First-principles data

| Formula | Symmetry | Method | Result | experimental value |
|---|---|---|---|---|
| fluorite-type SrCl2 | Fm-3m | DFT (PBE) | highest phonon frequency as q → 0 including the nonanalytic term 217 cm-1; long-wavelength LO phonon frequency ω<sub>LO</sub> 217 cm-1 | zone-centre LO phonon = 243 cm⁻¹ (fluorite) |
| B<sub>3</sub>Ca<sub>4</sub>LaO<sub>10</sub> | Cm, monoclinic | HSE06 hybrid DFT | G (polycrystalline average) 41.5 GPa; Young's modulus of a randomly oriented polycrystal 109 GPa; Poisson coefficient ν in the isotropic approximation 0.316; elastic stiffness coefficient c<sub>11</sub> 159 GPa; elastic stiffness coefficient c<sub>12</sub> 64.7 GPa; elastic stiffness coefficient c<sub>13</sub> 78.5 GPa | - |